{"compound": "(001) La2SnSb2Te3 surface", "space_group": "P4/nmm", "system": "slab: large", "method": "the study of adsorption in BEEF-vdW (on RPBE's structures)", "BEEF-vdW error estimate for E_ads(O) [eV]": 0.45}
{"compound": "(0001) Hf2Zr2C3Bi2 surface", "space_group": "P-3m1", "system": "slab: large", "method": "the study of adsorption in BEEF-vdW (on RPBE's structures)", "BEEF-vdW error estimate for E_ads(O) [eV]": 0.26}
{"compound": "(0001) 1T-TaSe2 surface", "system": "slab: large", "method": "the study of adsorption in BEEF-vdW (on RPBE's structures)", "BEEF-vdW error estimate for E_ads(O) [eV]": 0.11, "Bayesian error estimate for the OOH adsorption energy (BEEF-vdW) [eV]": 0.30, "BEEF-vdW ensemble uncertainty in the adsorption energy difference between O and OOH [eV]": 0.19}
{"compound": "(11-21) YPt2B surface", "space_group": "P6_222", "method": "the study of adsorption in BEEF-vdW (on RPBE's structures)", "BEEF-vdW error estimate for E_ads(O) [eV]": 0.33}
{"compound": "TaNi2Pd", "space_group": "Pmmn", "system": "(001) surface", "method": "the study of adsorption in BEEF-vdW (on RPBE's structures)", "BEEF-vdW error estimate for E_ads(O) [eV]": 0.23, "BEEF-vdW error estimate for E_ads(C) [eV]": 0.23, "BEEF-vdW ensemble uncertainty in the adsorption energy difference between C and O [eV]": 0.40}
{"compound": "Pt8Ag14F", "space_group": "P2/m", "system": "(001) surface", "method": "the study of adsorption in BEEF-vdW (on RPBE's structures)", "BEEF-vdW error estimate for E_ads(O) [eV]": 0.41, "Bayesian error estimate for the OOH adsorption energy (BEEF-vdW) [eV]": 0.35, "BEEF-vdW ensemble uncertainty in the adsorption energy difference between O and OOH [eV]": 0.29}
{"compound": "(0001) Sc2InB3 surface", "space_group": "P-3m1", "system": "slab: large", "method": "the study of adsorption in BEEF-vdW (on RPBE's structures)", "BEEF-vdW error estimate for E_ads(O) [eV]": 0.25}
{"compound": "(10-14) Sc2GeTe surface", "space_group": "R-3m", "system": "slab: large", "method": "the study of adsorption in BEEF-vdW (on RPBE's structures)", "BEEF-vdW error estimate for E_ads(O) [eV]": 0.26}